According to r2SCAN, SmCuO2 (R-3m) (for T = 300 K) has a lattice contribution to the thermal conductivity parallel to a of 12 W m⁻¹ K⁻¹, a b-axis lattice thermal conductivity of 12 W m⁻¹ K⁻¹ and a lattice thermal conductivity κl in the c direction of 11 W m⁻¹ K⁻¹.

At the r2SCAN level, Sr3Co(CN)3 (P63/m) (remark: without LO-TO splitting) shows an ω_max(Γ) of 1780 cm-1.